First-principles data

Within DD-r²SCAN, interstitial Ru in monoclinic HfO2 (P21/c) (net spin 1 μB at charge +1 and 0 μB at charge 0) (remark: the host also self-traps holes; such values missed their lab check) is found to have a vertical emission energy for radiative capture of a hole by the defect in charge state 0 of 3.55 eV and a vertical hole photoionization energy of the defect in charge state +1 of 5.43 eV.
Within transition-state theory on rev-vdW-DF2//r²SCAN+rVV10, the reaction [C5H7O2]* + Hf(NMe2)4 → NMe2* + [C5H7O2]Hf(NMe2)3* (Hf(NMe2)4 = tetrakis(dimethylamido)hafnium) at a full inhibitor layer of acetylacetone (enol) (bound by Hacac + OH* → C5H7O2* + H2O; 3.6 per nm²) on amorphous Al$_2$O$_3$ surface bearing 7.2 OH groups per nm² (1.11 nm² supercell, gas pressure 10 Pa) (remark: not checked against measurements; a higher saddle may lie on the way; from a constrained structure, not a true saddle; one patch of a glass that a learned potential made; the product can fall back, so it assumes a further step that takes 1 s; the slab has a lower form; with estimated vibrations) is found to have a log10 of the site-normalised net rate (s⁻¹) at 150 °C, parallel reactions not considered of -21.4, a log10 of the site-normalised net rate (s⁻¹) at 250 °C, parallel reactions not considered of -20.9 and a log10 of the site-normalised net rate (s⁻¹) at 350 °C, parallel reactions not considered of -20.5.
An O atom (neighbours Ga at 1.83 Å (which has 3 O), Zn at 1.89 Å (4 O), Zn at 2.08 Å (4 O); 2.8 Å from the defect) at an O vacancy holding two H (charge 0; as two H on metals; the missing O was bonded to 2 Ga and 1 Zn; nearest metals Ga at 1.7 Å, Zn at 2.0 Å, Ga at 2.0 Å, Ga at 3.1 Å and In at 3.4 Å) in amorphous In-Ga-Zn-O (In:Ga:Zn = 1:3:2) was studied in r²SCAN ΔSCF (remark: not checked against measurements; a learned potential made the glass), where its O 1s core-level binding energy shift relative to the O average in the defect-free film equals -0.26 eV.
Within unimolecular rate theory on ωB97M(2)//PBE0-D3(BJ), gaseous Al(N(CH3)2)2(acac) (10 Pa in 100 Pa of N2, acac: acetylacetonate) (remark: the same calculation in ωB97M-V missed its lab check on main-group rates) is found to have a base-10 logarithm of the total one-step unimolecular dissociation rate in s⁻¹ at 100 °C of -6.2, a base-10 logarithm of the total one-step unimolecular dissociation rate in s⁻¹ at 200 °C of -2.1, a base-10 logarithm of the total one-step unimolecular dissociation rate in s⁻¹ at 300 °C of 0.5, a base-10 logarithm of the total one-step unimolecular dissociation rate in s⁻¹ at 400 °C of 2.3 and a temperature at which the total single-step unimolecular decomposition rate constant reaches 0.01 s⁻¹ of 200 °C.
A Hf atom (bonded to 4 O, and to O of the surface) of intact adsorbed Hf(OMe)4 on amorphous SiO2 with 4.1 Si-CH3 per nm² (coverage 0.69 per nm²) was studied in r²SCAN+rVV10 (remark: one small patch, and a learned potential made the glass), where its smallest bond length d(Hf–O) equals 1.91 Å, its longest Hf-O bond distance equals 2.14 Å, its adsorbate–surface Hf–O bond length equals 2.20 Å and its perpendicular height above the outermost heavy atom of the adsorbate-free substrate equals -1.0 Å.
N/Ti-terminated TiN(100) with adsorbed CH$_3$I was studied in rev-vdW-DF2 (remark: this method missed its lab check on binding energies), where its Gibbs adsorption energy within the harmonic approximation at 200 °C and 10 Pa equals 0.58 eV, its Gibbs adsorption energy within the harmonic approximation at 300 °C and 10 Pa equals 0.80 eV and its Gibbs adsorption energy within the harmonic approximation at 400 °C and 10 Pa equals 1.01 eV.
Within RPBE//r²SCAN+rVV10, the reaction HfCl4 → HfCl3* + Cl* (dissociative adsorption) on bare AlN(10-10) surface (periodic surface cell, 0.93 nm²) (remark: not checked against measurements) is found to have an adsorption energy of the reactant before it reacts (negative values mean binding) of -3.13 eV.
An unsupported (110) film with a thickness of 0.94 nm, made of Ta (Im-3m) (thickness 4 ML, temperature 300 K, current direction [001]) was studied in RPBE on rescaled r²SCAN geometries (remark: not checked against measurements), where its ballistic Landauer conductance per unit width at μ − E$_F$ = -0.2 eV equals 22.2 G₀/nm, its ballistic Landauer conductance per unit width at μ − E$_F$ = -0.1 eV equals 19.6 G₀/nm, its ballistic Landauer conductance per unit width at μ − E$_F$ = +0.1 eV equals 17.8 G₀/nm and its ballistic Landauer conductance per unit width at μ − E$_F$ = +0.2 eV equals 17.0 G₀/nm.
Within HSE06 on r²SCAN+rVV10 geometries, the antipolar Pbca phase of Hf$_{0.5}$Zr$_{0.5}$O$_2$ with Y and Ta substituted on 3.12% and 3.12% of the cation sites, respectively (cell and ions relaxed to zero stress, single Hf$_{15}$Zr$_{15}$YTaO$_{64}$ SQS cell) (remark: not checked against measurements) is found to have a relative energy (polar Pca2_1 phase = 0) of -10.4 meV per formula unit.
Within RPBE-D3//r²SCAN+rVV10, adsorbed GaCl$_3$ on the hydroxylated (-111) surface of monoclinic ZrO$_2$, with 4.5 bridging OH groups per nm² (adsorbed without dissociation, 0.75/nm²) (remark: not checked against measurements; counts from the monomer, though the vapour can be largely dimers; a bond of the surface opens) is found to have a ΔE$_{ads}$ (negative means binding) of -2.20 eV.
gaseous AsH2I (name: iodoarsine) was studied in PBE0-D3(BJ)//ωB97X-D3(BJ) (remark: not checked against measurements; probably a little low, as the bonds to iodine come out too short), where its EA_v equals 0.33 eV and its VDE (anion) equals 2.24 eV.
Within transition-state theory on r²SCAN+rVV10, hexafluoroacetylacetone (enol) adsorbed on clean W(110) surface (simulation cell cross-section 1.13 nm²) is found to have an activation energy for molecular desorption from the Arrhenius equation at 250 °C of 3.75 eV, a lg(A/s⁻¹) for desorption of the undissociated molecule, T = 250 °C of 20.1, a log10 of the rate constant for non-dissociative desorption in s⁻¹ at 150 °C of -24.6, a log10 of the rate constant for non-dissociative desorption in s⁻¹ at 250 °C of -16.0, a log10 of the rate constant for non-dissociative desorption in s⁻¹ at 350 °C of -10.2 and a log10 of the rate constant for non-dissociative desorption in s⁻¹ at 450 °C of -6.1.